DFT-r2SCAN run on amorphous InGaZnO4 of low density (5.53 g/cm³), In atom (with a share of the trapped electrons; neighbours O at 2.14, 2.21, 2.23 and 2.29 Å; nearest metal Zn at 2.57 Å; 1.68 Å from the defect) at an O vacancy (charge 0; the missing O was bonded to 3 In and 1 Zn; nearest metals In at 1.7 Å, Zn at 2.0 Å, In at 2.5 Å, In at 2.9 Å and In at 2.9 Å) (remark: a learned potential made the glass) finished: gain ΔN_s in sphere-integrated s-state occupation, referenced to the same atom in the defect-free system = 0.16